Simulation summary

Task: estimate the r2SCAN+rVV10, with faces that a learned potential relaxed and DFT didn't result for Sc$_{2}$Te (Pnma).
Answer: E$_{f}$ (5 nm NP, from slabs relaxed by MLIP, not DFT) -0.741 eV/atom

Q: What does r2SCAN, with faces that a learned potential relaxed and DFT didn't give for La$_{6}$IrO$_{12}$ (R$\bar{3}$)?
A: The E$_{f}$ (5 nm NP, from slabs relaxed by MLIP, not DFT) is -2.998 eV/atom.

Q: What does r2SCAN, with faces that a learned potential relaxed and DFT didn't give for LaMg2Ni9 (R-3m)?
A: The E$_{f}$ (5 nm NP, from slabs relaxed by MLIP, not DFT) is 0.006 eV/atom.

Task: estimate the r2SCAN, with faces that a learned potential relaxed and DFT didn't result for Li4CoH5 (I4/m) (face: (0 0 1)).
Answer: E$_{f}$ (5 nm NP, from slabs relaxed by MLIP, not DFT) -0.347 eV/atom

Q: What does r2SCAN+rVV10, with faces that a learned potential relaxed and DFT didn't give for Cu2HgSnS4 (I-42m) (face: (0 0 1))?
A: The E$_{f}$ (5 nm NP, from slabs relaxed by MLIP, not DFT) is -0.294 eV/atom.

Q: What does r2SCAN, with faces that a learned potential relaxed and DFT didn't give for Cs$_{2}$RuO$_{4}$ (caesium ruthenate) (Pnma)?
A: The E$_{f}$ (5 nm NP, from slabs relaxed by MLIP, not DFT) is -1.450 eV/atom.

Task: estimate the r2SCAN+U, with faces that a learned potential relaxed and DFT didn't result for CaMn8O16 (Pc).
Answer: E$_{f}$ (5 nm NP, from slabs relaxed by MLIP, not DFT) -1.922 eV/atom

Task: estimate the r2SCAN, with faces that a learned potential relaxed and DFT didn't result for SrO2 (I4/mmm).
Answer: E$_{f}$ (5 nm NP, from slabs relaxed by MLIP, not DFT) -2.016 eV/atom

Task: estimate the r2SCAN, with faces that a learned potential relaxed and DFT didn't result for Eu$_{5}$Zr$_{3}$S$_{12}$ (P$\bar{6}$2m) (face: (0 0 1)).
Answer: E$_{f}$ (5 nm NP, from slabs relaxed by MLIP, not DFT) -2.006 eV/atom

Q: What does r2SCAN, with faces that a learned potential relaxed and DFT didn't give for PrMoN$_{2}$ (Pnma)?
A: The E$_{f}$ (5 nm NP, from slabs relaxed by MLIP, not DFT) is -0.862 eV/atom.

Q: What does r2SCAN, with faces that a learned potential relaxed and DFT didn't give for Ba$_{3}$CrO$_{5}$ (I4/mcm)?
A: The E$_{f}$ (5 nm NP, from slabs relaxed by MLIP, not DFT) is -2.668 eV/atom.

Task: estimate the r2SCAN, with faces that a learned potential relaxed and DFT didn't result for K$_{2}$Mn$_{2}$C$_{12}$O$_{12}$·2H$_{2}$O (P2$_{1}$/c).
Answer: E$_{f}$ (5 nm NP, from slabs relaxed by MLIP, not DFT) -1.069 eV/atom

Q: What does r2SCAN, with faces that a learned potential relaxed and DFT didn't give for La$_{3}$BiO$_{6}$ (R$\bar{3}$)?
A: The E$_{f}$ (5 nm NP, from slabs relaxed by MLIP, not DFT) is -2.925 eV/atom.

Q: What does r2SCAN, with faces that a learned potential relaxed and DFT didn't give for L10 iron palladium (face: (0 0 1))?
A: The E$_{f}$ (5 nm NP, from slabs relaxed by MLIP, not DFT) is 0.115 eV/atom.

Q: What does r2SCAN, with faces that a learned potential relaxed and DFT didn't give for KTP-type KSnO(AsO$_{4}$)?
A: The E$_{f}$ (5 nm NP, from slabs relaxed by MLIP, not DFT) is -1.645 eV/atom.

Q: What does r2SCAN, with faces that a learned potential relaxed and DFT didn't give for trigonal Fe$_{3}$B$_{7}$O$_{13}$I boracite?
A: The E$_{f}$ (5 nm NP, from slabs relaxed by MLIP, not DFT) is -2.116 eV/atom.

Task: estimate the r2SCAN, with faces that a learned potential relaxed and DFT didn't result for TlCu2O2 (Imma).
Answer: E$_{f}$ (5 nm NP, from slabs relaxed by MLIP, not DFT) -0.583 eV/atom

Task: estimate the r2SCAN, with faces that a learned potential relaxed and DFT didn't result for Sc$_{4}$RuCu$_{3}$ (P4/mmm).
Answer: E$_{f}$ (5 nm NP, from slabs relaxed by MLIP, not DFT) -0.142 eV/atom

Q: What does r2SCAN, with faces that a learned potential relaxed and DFT didn't give for distorted inverse spinel lithium copper vanadate?
A: The E$_{f}$ (5 nm NP, from slabs relaxed by MLIP, not DFT) is -1.958 eV/atom.

Task: estimate the r2SCAN, with faces that a learned potential relaxed and DFT didn't result for V$_{2}$B$_{3}$ (Cmcm).
Answer: E$_{f}$ (5 nm NP, from slabs relaxed by MLIP, not DFT) -0.622 eV/atom

Q: What does r2SCAN+rVV10, with faces that a learned potential relaxed and DFT didn't give for NaSrTa2O6 (Cmmm)?
A: The E$_{f}$ (5 nm NP, from slabs relaxed by MLIP, not DFT) is -2.945 eV/atom.

Task: estimate the r2SCAN, with faces that a learned potential relaxed and DFT didn't result for LaCu$_{5}$Si$_{3}$ (Pnma).
Answer: E$_{f}$ (5 nm NP, from slabs relaxed by MLIP, not DFT) -0.141 eV/atom

Q: What does r2SCAN+rVV10, with faces that a learned potential relaxed and DFT didn't give for YAgW$_{2}$O$_{8}$ (C2/m)?
A: The E$_{f}$ (5 nm NP, from slabs relaxed by MLIP, not DFT) is -2.428 eV/atom.

Task: estimate the r2SCAN+rVV10, with faces that a learned potential relaxed and DFT didn't result for SbSi$_{4}$Te$_{5}$ (Immm).
Answer: E$_{f}$ (5 nm NP, from slabs relaxed by MLIP, not DFT) 0.299 eV/atom

Task: estimate the r2SCAN, with faces that a learned potential relaxed and DFT didn't result for GeSi2O6 (C2/c) (face: (1 1 0)).
Answer: E$_{f}$ (5 nm NP, from slabs relaxed by MLIP, not DFT) -2.429 eV/atom

Q: What does r2SCAN, with faces that a learned potential relaxed and DFT didn't give for monoclinic indium orthoniobate?
A: The E$_{f}$ (5 nm NP, from slabs relaxed by MLIP, not DFT) is -2.387 eV/atom.

Q: What does r2SCAN+rVV10, with faces that a learned potential relaxed and DFT didn't give for Lu2FeC4 (Ibam)?
A: The E$_{f}$ (5 nm NP, from slabs relaxed by MLIP, not DFT) is -0.199 eV/atom.

Task: estimate the r2SCAN+U, with faces that a learned potential relaxed and DFT didn't result for Mn3O4 (I41/amd).
Answer: E$_{f}$ (5 nm NP, from slabs relaxed by MLIP, not DFT) -1.945 eV/atom

Task: estimate the r2SCAN+rVV10, with faces that a learned potential relaxed and DFT didn't result for Mg$_{2}$Al$_{2}$S$_{5}$ (P$\bar{3}$m1).
Answer: E$_{f}$ (5 nm NP, from slabs relaxed by MLIP, not DFT) -1.397 eV/atom

Q: What does r2SCAN, with faces that a learned potential relaxed and DFT didn't give for MgNi$_{4}$O$_{5}$(O$_{2}$)$_{2}$ (P2/c)?
A: The E$_{f}$ (5 nm NP, from slabs relaxed by MLIP, not DFT) is -0.884 eV/atom.

Q: What does r2SCAN, with faces that a learned potential relaxed and DFT didn't give for wolframite indium orthotantalate?
A: The E$_{f}$ (5 nm NP, from slabs relaxed by MLIP, not DFT) is -2.498 eV/atom.

Task: estimate the r2SCAN, with faces that a learned potential relaxed and DFT didn't result for BiMoO4 (P-1).
Answer: E$_{f}$ (5 nm NP, from slabs relaxed by MLIP, not DFT) -1.702 eV/atom